With r2SCAN, we obtain for As4Ga6GeTe5 (Imm2) a bulk modulus B0 of 44 GPa. With isotropic Eliashberg theory in r2SCAN, we obtain for BCuNb2Se2 (P3m1) (spin-orbit: if heavy) a Tc (iso. Eliashberg, r2SCAN, incl. any SOC correction) of 0.0 K. Calculations on HoNiSi2Zn (I-4m2) with r2SCAN (remark: 4f moments left out) yield a magnetic moment per atom of 0.0 μ_B/atom. With r2SCAN, we obtain for NbMo2TcGa3Al17 (P312) a bulk modulus B0 of 129 GPa. Calculations on O6RbTe2 (C2/m) with r2SCAN, harmonic yield a minimum optical phonon frequency at q = 0 (r2SCAN, imaginary given as negative) of 36 1/cm, a maximum Γ-point phonon frequency ω_max (r²SCAN, no non-analytic term correction) of 839 1/cm, a min. cell-doubling phonon freq. (r2SCAN, imaginary as negative) of 24 1/cm, a r²SCAN minimum phonon frequency (negative if imaginary, otherwise set to 0) of 0 1/cm, a maximum phonon energy ħω_max (r²SCAN) of 847 1/cm and a ⟨ωph⟩ (r2SCAN) of 338 1/cm. Calculations on Cd2Cs2Hg15 (R-3m) with r2SCAN yield a width of the hyperbolic energy window of 0.00 eV, a metric chroma (C*) of 1, a lightness L* of 82, a CIELAB a* of 0.00, a b* component in CIE L*a*b* color space of -1 and a minimum principal-axis plasma energy ħω_p,min of 2.20 eV. Calculations on Te4TlY (I4/mcm) (start: r²SCAN, carriers: electrons) with G0W0 from r2SCAN, with spin-orbit coupling where it matters, at 300 K yield a m*_DOS (electrons, G0W0) of 1.60 m_e. Calculations on O7Ti2Tl2 (P43212) with Meep, on r2SCAN with the gap of HSE06 yield an extinction ratio of the wire grid at 248 nm of 51.8 dB and a wire-grid polarizer transmittance at 248 nm of 41 %. Calculations on B2HfO5 (P21/c) (temperature: 300) with Boltzmann equation in the hybrid HSE06 yield a HSE06-BTE ⟨κl⟩ at 300 K of 12.90 W/m-K, a smallest principal value of the lattice thermal conductivity tensor at 300 K (HSE06) of 11.5 W/m-K, a max/min LTC anisotropy at 300 K (DFT-HSE06 + BTE) of 1.34, a phonon ⟨Γ/ω⟩ at 300 K (HSE06, BTE) of 0.86 % and a proportion of lattice thermal conductivity due to interband phonon tunnelling at 300 K (Boltzmann transport, HSE06) of 3.62 %. With r2SCAN, we obtain for a (40-1) slab of B6BeC (C2/m) a surface energy γ of 3.0 J/m^2. Calculations on Ba3Cu2KLi2Po2Te6 (Cmm2) with r2SCAN yield a bulk modulus B0 of 34 GPa. With r2SCAN, we obtain for AlN5Sc2Zr2 (C2/m) a volume per atom of 11 Å3/atom. Calculations on GaSe3Y4 (I4/mmm) with r2SCAN yield a volume per atom of 24 Å3/atom. With HSE06, we obtain for Lu2UO6 (C2/c) a calculated minimum direct band gap of 2.58 eV. With anisotropic Eliashberg theory in r2SCAN, we obtain for ScMo2C2H (Imm2) (spin-orbit: if heavy) an anisotropic Eliashberg Tc with the r2SCAN functional (incl. SOC correction, if any) of 10.7 K. Calculations on HgRa (Cmcm) with anisotropic Eliashberg theory in r2SCAN yield a Tc (anisotropic Eliashberg, r2SCAN) of 0.4 K. With Boltzmann equation in r2SCAN+rVV10, with Tl's mass set to 114.8, we obtain for TlIn3S3 (Pnnm) (temperature: 300, mass of: Tl, mass: 114.8) a r2SCAN Boltzmann-transport lattice thermal conductivity κ_lat at 300 K, averaged over x, y and z, with the mass of one element artificially changed of 1.42 W/m-K, a maximum directional κL at 300 K from the r2SCAN phonon Boltzmann transport equation with one element's mass modified of 2.28 W/m-K, a lowest directional κL at 300 K (r2SCAN, phonon BTE, mass of one element altered) of 0.79 W/m-K, a κL,max/κL,min at 300 K (r²SCAN, BTE, mass of one element modified) of 2.87, a direction-averaged κL at 300 K without isotope scattering (r2SCAN phonon BTE, modified atomic mass for one element) of 1.43 W/m-K and an average phonon linewidth-to-frequency ratio at 300 K from the r2SCAN Boltzmann transport equation with the mass of one element modified of 2.47 %. With r2SCAN, we obtain for CrN (P-6m2) a volumetric mass density of 6.46 g/cm³, an energy above the lowest-energy combination of other phases of 333 meV/atom, a cohesive energy (E_coh) of 4.67 eV/atom and a density of states at the Fermi level of 0.37 per eV per atom. Experiment gives CrN (fcc, Fm-3m) a density of 6.12 g/cm³. Experiment gives CrN (rock-salt, Fm-3m) a cohesive energy of 5.15 eV per atom. Calculations on Sr2Ca3Si5 (Cmcm) with r2SCAN yield a magnetic moment per atom of 0.0 μ_B/atom. With r2SCANh, we obtain for RbKHg2Sb2Te5Se (Pmn21) a calculated minimum direct band gap of 1.52 eV, a volumetric mass density of 5.34 g/cm³ and an energy above the lowest-energy combination of other phases of 16 meV/atom. With r2SCAN, we obtain for O6Sr2TaTi (Fm-3m) a ΔR between polarizations at 555 nm of 0 points. With Boltzmann equation in r2SCAN, with Ga's mass set to 27, we obtain for AlB2GaO6 (R-3) (temperature: 300, grain: 20, mass of: Ga, mass: 27.0) a r2SCAN Boltzmann-transport lattice thermal conductivity κ_lat at 300 K, averaged over x, y and z, with the mass of one element artificially changed of 33.63 W/m-K, a maximum directional κL at 300 K from the r2SCAN phonon Boltzmann transport equation with one element's mass modified of 34.36 W/m-K, a lowest directional κL at 300 K (r2SCAN, phonon BTE, mass of one element altered) of 32.17 W/m-K, a κL,max/κL,min at 300 K (r²SCAN, BTE, mass of one element modified) of 1.07, a direction-averaged κL at 300 K without isotope scattering (r2SCAN phonon BTE, modified atomic mass for one element) of 34.21 W/m-K and an average phonon linewidth-to-frequency ratio at 300 K from the r2SCAN Boltzmann transport equation with the mass of one element modified of 0.66 %. Calculations on MnHg2In4Sn2 (P2/m) with r2SCAN yield a maximum magnetic moment on an individual atom of 3.77 Bohr magnetons, a saturation magnetization of 0.00 T, an absolute spin polarisation at the Fermi level of 0.00 % and an energetic preference for ferromagnetism over the lowest-lying alternative ordering of -16 meV per magnetic atom. Calculations on the (110) surface of Pd3Si2 (P21/m) with r2SCAN yield a surface energy γ of 1.2 J/m^2. With r2SCAN, we obtain for VF2 (P42/mnm) a shear modulus μ of 28 GPa and a Young's modulus (Y) of 77 GPa. Calculations on CaV2O5 (Pmmn) with HSE06 (remark: without scattering by spins) yield a lattice contribution to the a-axis thermal conductivity at 300 K (HSE06 + BTE) of 7.00 W/m-K, a lattice thermal conductivity κb at 300 K from HSE06 BTE calculations of 5.86 W/m-K, a component of the lattice thermal conductivity tensor along c at 300 K (DFT-HSE06, BTE) of 3.61 W/m-K, an isotopically pure mean κL at 300 K (HSE06, BTE) of 5.52 W/m-K and a highest principal lattice thermal conductivity at 300 K from the Peierls–Boltzmann equation with the HSE06 hybrid functional of 7.00 W/m-K. With r2SCAN+rVV10, we obtain for AsAuBa2 (Fm-3m) a magnetic moment per atom of 0.0 μ_B/atom. With HSE06, we obtain for Mg2ZnSe2S (Cmc21) a calculated minimum direct band gap of 3.50 eV, a calculated SOC-corrected band gap of 3.41 eV, a volumetric mass density of 3.50 g/cm³ and an energy above the lowest-energy combination of other phases of 26 meV/atom. With HSE06, we obtain for AgCuB2S4 (I-4) a volume per atom of 15 Å3/atom. With phonons at Γ and the response to a field (r2SCAN), we obtain for HfRu2Si (Fm-3m) (temperature: 600, bands: hse06, carriers: holes, doping: 19) an ε_static as supplied to AMSET of 53.6 and an effective polar-mode energy Epo of 37 meV. Calculations on GeTe3Tl2 (P21/c) with r2SCAN+rVV10 yield a volume per atom of 33 Å3/atom. Calculations on Ru7Ta9 (Pm-3m) with r2SCAN yield a volumetric mass density of 15.20 g/cm³, an energy above the lowest-energy combination of other phases of 57 meV/atom, a cohesive energy (E_coh) of 7.57 eV/atom and a density of states at the Fermi level of 0.87 per eV per atom.